Calculated properties

At the PBEsol on r2SCAN geometries level, Re substituted at the Cu position in non-crystalline Cu50Zr50 (mean of the per-site values) (remark: not checked against measurements; a learned potential made the glass; some hops end in hardly any well; only 1 site gave a value; sites were chosen for an easy hop of the host's atom) shows a barrier to hop into a neighbouring Cu vacancy of 0.62 eV.
According to r2SCAN ΔSCF on r2SCAN+rVV10 geometries, a surface Co atom (bonded to 9 Co, and to N of the adsorbate; 0.2 Å above the adsorbate-free surface's top heavy atom) beside intact adsorbed NF3 on adsorbate-free Co(0001) (surface concentration Γ = 1.19 nm⁻²) (remark: its lab check passed, but had no case like this; at best metastable, as a reacted form is lower; about the mean of a spin-split line) has a core-level Co 2p3/2 binding-energy shift (relative to the substrate's own line) of -0.07 eV, an initial-state part of the Co 2p3/2 shift (relative to the substrate's own line) of -0.28 eV and a final-state (screening) part of the Co 2p3/2 shift (relative to the substrate's own line) of 0.21 eV.
At the LC-ωPBE-D3(BJ)/SMD//B3LYP-D4 level, the aqueous cleavage of the Ge-O bond of Ge(GeH3)3-OGeH3 (a cluster model of germanium's native oxide) by H2O2 (keeping its O-O bond) (1 M etchant, +3 explicit H2O, direct reaction, no adduct formed) (remark: this method missed its lab check) shows a Gibbs energy of the reactant complex relative to the separated reactants (25 °C) of 16.6 kJ/mol and a Gibbs energy of the product complex relative to the separated reactants (25 °C) of 27.4 kJ/mol.
At the HSE06 level, missing O atom with F added, near the boundary of amorphous Al2O3 on amorphous SiO2 (a-Al2O3 side of interface 1, d = 2.6 Å) (remark: one site in one model; a nearby site is lower; a lower state of another sort isn't counted; a lower structure may be missing; not checked against measurements) shows a binding energy (positive if bound) relative to a free F atom (Fermi level at the VBM of amorphous Al2O3) of 3.78 eV and a binding energy (positive if bound) relative to a free F atom (Fermi level at mid-gap of amorphous Al2O3) of 6.50 eV.
At the HSE06 ΔSCF on r2SCAN geometries level, an In atom (with a share of the trapped electrons; neighbours O at 2.11, 2.11, 2.26 and 2.42 Å; nearest metal Ga at 2.74 Å; 1.66 Å from the defect) at an O vacancy with one H 3.6 Å away (charge -1; as H on metal; the missing O was bonded to 3 In and 1 Ga; the metals nearest to the vacant site are Ga at 1.3 Å, In at 1.7 Å, In at 2.6 Å, In at 2.6 Å and In at 3.7 Å) in amorphous indium-gallium oxide (3:1 In:Ga) (remark: not checked against measurements; a learned potential made the glass; metals trap two of the electrons, and in HSE06 such forms are almost never as stable as charge +1; without the cell's charged background, about 0.2 eV higher per unit of positive charge) shows a core-level In 3d binding-energy shift (relative to its element's mean in the defect-free film) of -0.70 eV.
According to DD-PBE0 on HSE06 geometries, a nitrogen substitutional on oxygen neighboring a calcium substitutional on zirconium in monoclinic ZrO2 (charge +2, spin 1/2, on the O site with 3 Zr at a mean 2.09 Å, about C1 symmetry, nucleus: Zr with 7 O at 2.04 to 2.49 Å, 3.41 Å from the atom with the most spin) has a quadrupole coupling eQVzz/h of ⁹¹Zr of -44.7 MHz and a net spin on the atom (in its Voronoi cell) of 0.008 electrons.
According to HSE06, a tungsten substitutional on hafnium neighboring a silicon substitutional on hafnium in monoclinic HfO2 in P21/c, no. 14 (total magnetic moment 2 μB for q = 0 and 1 μB for q = -1, metastable configuration at q = -1) (remark: such energies were too low in their lab check) has a vertical photoionization energy (electron release from charge -1) of 1.73 eV.
At the harmonic transition-state theory on RPBE//rev-vdW-DF2 level, the reaction CCCH2CC(O)O* → CCH2CC(O)O* + C* on Ir(100) shows a log10 of the forward rate constant in s⁻¹ (200 °C) of 4.6, a log10 of the forward rate constant in s⁻¹ (300 °C) of 6.1, a log10 of the forward rate constant in s⁻¹ (400 °C) of 7.1 and a log10 of the backward rate constant in s⁻¹ (300 °C, per site at unit coverages) of 0.7.
At the HSE06-D3(BJ)//r2SCAN+rVV10 level, the etch step *OH + *OH → *O + H2O(g) (H2O forming from OH and a neighbouring OH; once the site has reacted with 2 HCl) on bare rutile GeO2(110) slab (cell area 1.07 nm²) (remark: sensitive to the slab's thickness; the initial surface may have a lower form) shows a calculated gap of the thin slab with its surface states (before the step) of 3.58 eV, a highest occupied level of the slab (before the step, relative to vacuum) of -9.01 eV and a lowest unoccupied level of the slab (before the step, relative to vacuum) of -5.43 eV.
At the ωB97X-D3(BJ) level, the product adduct in the gas-phase ligand-exchange reaction of IrCl3 with Al(C2H5)3 to give Ir(C2H5)Cl2 and Al(C2H5)2Cl (spin triplet) shows a Al-Cl distance (bond that the reaction forms) of 2.27 Å and a Al-Cl Mayer bond order (bond that the reaction forms) of 0.72.
At the r2SCAN+rVV10 level, an anti-aligned CdCl2-on-GaSe bilayer in the AbbA BaC registry (stacking listed bottom to top, anions in uppercase, layers strained to a common in-plane lattice constant) (remark: not checked against measurements) shows an interlayer spacing between the facing atomic planes of 3.176 Å, an electrostatic potential step (vacuum above minus below) of 44.2 mV, an interlayer shear mode of rigid layers of 14.4 cm-1, an interlayer breathing mode of rigid layers of 28.6 cm-1 and an electron transfer from the lower layer to the upper of -1.06 ×10¹² cm⁻².
According to LAK on r2SCAN geometries, an H atom (neighbours In at 1.79 Å (which has 4 O), In at 2.08 Å (5 O); nearest O at 2.77 and 2.84 Å) at an O vacancy holding two H (charge +2; as one H on metal and a hydroxyl; the missing O was bonded to 2 In, 1 Ga and 1 Zn; nearest metals In at 2.2 Å, Zn at 2.2 Å, In at 2.3 Å, Ga at 2.3 Å and In at 3.4 Å) in In-Ga-Zn oxide (amorphous, 5:1:3 metal atomic ratio) (remark: such values missed their lab check, which had only other elements; a learned potential made the glass) has a quadrupole coupling C_Q of ²H of 0.064 MHz and a field-gradient asymmetry η of 0.11.
According to rev-vdW-DF2, a single Mn adatom on monolayer h-BN under 1.5% of biaxial tension (remark: the same calculation in r2SCAN+rVV10 missed its lab check on barriers; a barrier under about 0.01 eV isn't resolved; a closer site of lower spin may have been missed) has a hopping diffusion barrier in the easiest direction of 0.001 eV.
According to r2SCAN on HSE06 geometries, Mn on Ga's site next to Si on Ga's site in wurtzite GaN in P63mc (charge 0, spin 5/2, about Cs symmetry, nucleus: Si with 4 N at 1.74 to 1.79 Å, part of the defect, 3.18 Å from the atom with the most spin) has a net spin on the atom (in its Voronoi cell) of 0.009 electrons.
According to r2SCAN, an O atom (of a hydroxyl; neighbours Ga at 1.90 Å (which has 4 O), Ga at 1.95 Å (5 O); H at 1.002 Å; 1.0 Å from the defect) at interstitial H (charge +1; as a hydroxyl; nearest metals Ga at 2.2 Å, Ga at 2.4 Å, Ga at 2.5 Å, In at 2.9 Å and Ga at 3.3 Å) in amorphous indium-gallium oxide (1:2 In:Ga) (remark: such values missed their lab check; a learned potential made the glass; the sign means little, as η is near 1) has a quadrupole coupling C_Q of ¹⁷O of 4.92 MHz and a field-gradient asymmetry η of 0.91.
According to r2SCAN, Hf on Al's site next to interstitial H in α-Al2O3 in R-3c (net spin 1 μB at charge -1 and 0 μB at charge -2, in a metastable form at charge -1) (remark: this method missed its lab check) has a transition level above valence band (-1/-2) of 6.14 eV and a transition level below conduction band (-1/-2) of 1.01 eV.
According to r2SCAN molecular dynamics, one impact of a neutral 15 eV Ar atom on (2×1) O overlayer of 0.5 ML coverage on Mo(110), O in threefold hollows (incident along the normal, on a line that passes 0.97 Å from Mo 0.1 Å below the top and 1.70 Å from Mo at the top, slab at 0 K, depths below the host's highest atom, negative above it) (remark: one trajectory, not a mean) has a kinetic energy of the slab (at 52.7 fs) of 6.46 eV, a kinetic energy of the slab (at 67.5 fs) of 4.75 eV, a kinetic energy of the slab (at 81 fs) of 3.26 eV, a kinetic energy of the slab (at 94.1 fs) of 3.25 eV, a kinetic energy of the slab (at 107 fs) of 3.04 eV and a kinetic energy of the slab (at 119.9 fs) of 2.48 eV.
At the r2SCAN level, a lanthanum substitutional on rhodium in RhAl in Pm-3m, no. 221 (remark: not checked against measurements; may not be converged with the cell's size) shows a solution energy (against bulk La and bulk Rh) of 6.48 eV.
According to r2SCAN, an O atom (bonded to 4 In; 3.34 Å from the defect) at interstitial H (charge -1; as H on metal; nearest metals Zn at 1.7 Å, In at 1.8 Å, Ga at 2.8 Å, In at 3.3 Å and In at 3.4 Å) in In-Ga-Zn oxide (amorphous, 4:1:1 metal atomic ratio) (remark: not checked against measurements; a learned potential made the glass; usually not the lowest form at this charge; without the cell's charged background, about 0.2 eV higher per unit of positive charge; with the core hole its sign may differ) has an initial-state O 1s binding-energy shift (relative to its element's mean in the defect-free film) of 0.24 eV and an initial-state O 1s binding-energy shift (relative to the same atom without the defect) of -0.07 eV.
At the level of a mean-field microkinetic model on r2SCAN+rVV10//rev-vdW-DF2 (worse than guessing on published processes), Ni(iPr-dad)2/NH3 thermal ALD of Ni on Ni(111) (doses: 10 Pa for 2 s then 100 Pa for 10 s, with 5 s purges, iPr-dad: 1,4-diisopropyl-1,4-diazabutadiene) (remark: this model missed its lab check; the model has no sink for the precursor's carbon, so any that stays limits growth; saturation is unsure, as dense layers rebuild the surface; self-limited growth) shows a net Ni growth per cycle (300 °C) of 1.4 atoms/nm² and a net Ni growth per cycle (400 °C) of 1.2 atoms/nm².
According to HSE06, the O interstitial at the SiO2/Si0.75Ge0.25(001) interface (Si0.75Ge0.25 strained to Si) (3.7 Å from interface 2 on the a-SiO2 side, q = 0: 1 O + 1 Si neighbours, q = -2: 2 Si neighbours) (remark: one site in one model; shallow levels aren't counted; the defect moves or rebonds away from this site; its depth differs with its charge) has a stable charge with the Fermi level at the VBM of Si0.75Ge0.25 of -1 e and a stable charge with the Fermi level at the CBM of Si0.75Ge0.25 of -2 e.
At the RPBE//r2SCAN+rVV10 level, the reaction O-W(NtBu)2(NMe2)* + NH3 → O-W(NtBu)(NH2)(NHtBu)(NMe2)* (addition across a double bond; following O-H* + W(NtBu)2(NMe2)2 → O-W(NtBu)2(NMe2)* + HNMe2; the grafted W is bonded to one O of the surface) on α-cristobalite SiO2(101) with 4.9 single silanols per nm² (1.63 nm² cell) (remark: not checked against measurements) shows a reaction energy (from the separated reactants to the product) of 0.92 eV and a reaction energy (from the separated reactants to the product, at the best site found) of 0.70 eV.
At the RPBE on rescaled rev-vdW-DF2 geometries level, one Sc atom filling a single Si vacancy 3.0 Å beneath the Co/Si-terminated (100) facet of CoSi (remark: the same calculation in rev-vdW-DF2 missed its lab check on pure metals; the clean slab may be magnetic) shows a substitution energy (Sc taken from solid Sc, Si returned to solid Si) of 0.87 eV.
According to r2SCAN, missing O atom with S added, near the boundary of amorphous HfO2 on amorphous SiO2 (a-HfO2 side of interface 1, d = 0.3 Å) (remark: one site in one model; a lower structure may be missing; not checked against measurements) has a passivation reaction energy (negative if exothermic) exchanging atoms with orthorhombic S8 (Fermi level at mid-gap of amorphous HfO2) of -1.78 eV and a passivation reaction energy (negative if exothermic) from H2S, releasing H2 (Fermi level at mid-gap of amorphous HfO2) of -1.50 eV.
At the binary-encounter-Bethe (BEB) theory on G0W0 levels//ωB97X-D3(BJ) level, gaseous InH2Ph (name: dihydrido(phenyl)indium) (remark: not checked against measurements) shows a total electron-impact ionization cross section at 10 eV of 0.312 Å², a total electron-impact ionization cross section at 12 eV of 1.50 Å², a total electron-impact ionization cross section at 15 eV of 3.87 Å², a total electron-impact ionization cross section at 20 eV of 8.08 Å², a total electron-impact ionization cross section at 30 eV of 13.9 Å² and a total electron-impact ionization cross section at 50 eV of 18.6 Å².
According to optB88-vdW//rev-vdW-DF2, CH3F adsorbed on Si-terminated ZrSi2(021) (axes c < a < b) (remark: the same calculation in rev-vdW-DF2 missed its lab check) has an adsorption energy (negative if bound) of -0.35 eV and a formation energy (against CH4(g), HF(g) and H2(g)) of 0.73 eV.
At the r2SCAN with HSE06 band edges level, an antimony substitutional on barium in rhombohedral BaTiO3 in R3m, no. 160 (remark: a further charge may be stable) shows a highest stable charge of 3 e and a lowest stable charge of 1 e.
At the rev-vdW-DF2 level, RhCl(PF3)2 adsorbed on Rh(211) with an Al precoverage of 5.6 nm⁻² (supercell area of 1.78 nm²) (remark: this method missed its lab check on clean surfaces; an adsorbed state may be short-lived; it may split as it lands; a bond is so stretched that an adsorbate may be little more than its pieces; the clean surface was searched harder than the layer) shows a change in adsorption energy from the clean surface (positive if weaker) of 0.36 eV.
At the HSE06 level, interstitial O near the interface of amorphous ZrO2 on amorphous Al2O3 (1.5 Å into the amorphous Al2O3 from interface 1, bonded to 1 Al + 3 Zr at charge +2, bonded to 3 Al + 1 Zr at charge -2) (remark: one site in one model; the defect moves or rebonds away from this site; not converged with the cell's size; its depth differs with its charge; this method missed its lab check) shows an effective correlation energy U (charge 0) of 1.85 eV.
At the r2SCAN+rVV10//rev-vdW-DF2 level, H loss from W(CH3)6* to give W(CH2)(CH3)5* and H* on the Si-terminated (112) facet of tetragonal-phase WSi2 already carrying 18.5 W adatoms per nm² (supercell area of 1.24 nm²) (remark: the same calculation in rev-vdW-DF2 missed its lab check on clean surfaces' barriers; the layer is metastable; only an estimate, as no saddle converged; further bonds break past the saddle) shows an energy of the transition state relative to the gas-phase reactant of -5.35 eV.
According to r2SCAN ΔSCF on r2SCAN+rVV10 geometries, a Cl atom (bonded to Si; one of 2 alike) of intact adsorbed SiCl4 on hydroxylated (001) face of anatase-phase TiO2 bearing 4.7 terminal OH groups per square nanometer (surface concentration Γ = 0.78 nm⁻²) (remark: its lab check passed, but had no case like this; the real surface's full reconstruction is left out) has a core-level Cl 2p3/2 binding energy (from the vacuum level of the adsorbate-free surface, calibrated to one measured line) of 205.06 eV.
According to r2SCAN+rVV10//rev-vdW-DF2, SiH3Cl* → SiH3* + Cl* on a RuSi(110) slab (CsCl type, Ru/Si-terminated) with a preadsorbed F coverage of 12.3 nm⁻² (supercell area of 0.97 nm²) (remark: the same calculation in rev-vdW-DF2 missed its lab check on clean surfaces' barriers; the surface itself rearranges; the layer rearranges into a lower form than its reference; an adsorbed state may be short-lived; it may split as it lands; the layer has a lower arrangement that the search missed; the barrier may be far too high, as the path may not begin at the reactant's lowest pose; counts from the reactant's rearranged layer; the top may be too high, as its layer is in a higher form than the reactant's; may include a further rebuilding of the surface; only an estimate, as no saddle converged) has an activation barrier from the adsorbed reactant of 1.67 eV.